compound  symmetry  method  birefringence Δn  optical index n  expt.
Pb4HgTe5  #156  r2SCAN, of the electrons alone, at long wavelengths  0.206  4.308  -
KNaTl2Cl6  R3  r2SCAN, of the electrons alone, at long wavelengths  0.016  1.803  -
ScZr2O5Br  Pmn21  r2SCAN, of the electrons alone, at long wavelengths  0.136  2.109  -
ZnAl2SiP4  #17  r2SCAN, of the electrons alone, at long wavelengths  0.035  2.878  -
KNa2PO4  I-42m  r2SCAN, of the electrons alone, at long wavelengths  0.012  1.520  -
BiB2O4F  #145  HSE06, of the electrons alone, at long wavelengths  0.039  1.855  -
tellurium dioxide  #19  r2SCAN, of the electrons alone, at long wavelengths  0.114  2.168  TeO2 (phase not stated): refractive index = 2.26 (single crystal, at 630 nm, anomalous Bragg diffraction geometry); TeO2 (tellurite, Pbca): size of the birefringence = 0.35 (single crystal, at 671 nm)
ZrNBr  Pmmn  r2SCAN, of the electrons alone, at long wavelengths  0.504  2.296  -
TiO(C4O4)  P4  r2SCAN, of the electrons alone, at long wavelengths  0.370  2.090  -
CsCuCd2Te3  #40  r2SCAN, of the electrons alone, at long wavelengths  0.050  2.794  -
BaSrTh2N4  #166  r2SCAN, of the electrons alone, at long wavelengths  0.209  2.770  -
tungsten oxytetrabromide  #79  r2SCAN, of the electrons alone, at long wavelengths  0.229  2.467  -
Cs2NaAl3F12  #166  r2SCAN, of the electrons alone, at long wavelengths  0.005  1.427  -
LiBeBr3  #136  r2SCAN, of the electrons alone, at long wavelengths  0.045  1.690  -
thallium tetrachloroaurate  #2  r2SCAN, of the electrons alone, at long wavelengths  0.539  2.109  -
thorium nitride chloride  #129  r2SCAN, of the electrons alone, at long wavelengths  0.182  2.342  -
NaAuO2  C2/m  HSE06, of the electrons alone, at long wavelengths  0.787  2.011  -
KBeAs  #12  HSE06, of the electrons alone, at long wavelengths  0.654  2.309  -
Na4Si5O12  #46  r2SCAN, of the electrons alone, at long wavelengths  0.008  1.504  -
Cs2NaGaAs2  Ibam  r2SCAN, of the electrons alone, at long wavelengths  0.448  2.573  -
BaCuScTe3  #63  r2SCAN, of the electrons alone, at long wavelengths  0.361  3.100  -
montroydite (mercury(II) oxide)  -  r2SCAN, of the electrons alone  0.448  2.357  size of the birefringence = 0.28 (montroydite, at 671 nm, greatest minus least index, Li light), refractive index = 2.37 (yellow)
LaBr4O2(ClO2)  #1  r2SCAN, of the electrons alone  1.022  2.183  -
copper(I) vanadate  #121  r2SCAN, of the electrons alone, at long wavelengths  0.079  3.193  -
LuTiNbO6  #8  HSE06, of the electrons alone, at long wavelengths  0.157  2.060  -
Al(SCN)Cl2  Pmc21  r2SCAN, of the electrons alone, at long wavelengths  0.189  1.814  -
titanium dioxide  #59  r2SCAN, of the electrons alone, at long wavelengths  0.711  2.350  TiO2 (anatase, I41/amd): refractive index = 2.554 (at 589 nm); TiO2 (phase not stated): size of the birefringence = 0.287 (single crystal)
LiSc(SO4)2  R3  r2SCAN, of the electrons alone, at long wavelengths  0.037  1.581  LiSc(SO4)2 (phase not stated): refractive index = 1.55 (single crystal, at 589 nm, greatest principal value)
4H-lead(II) iodide  -  r2SCAN, of the electrons alone  0.309  2.366  PbI2 (P-3m1): refractive index = 2.7
PbLa2S4  #17  r2SCAN, of the electrons alone, at long wavelengths  0.059  2.928  -
calcium cyanamide  #166  r2SCAN, of the electrons alone, at long wavelengths  0.468  1.796  -
Cs2S2O3·H2O  #12  r2SCAN, of the electrons alone, at long wavelengths  0.085  1.675  -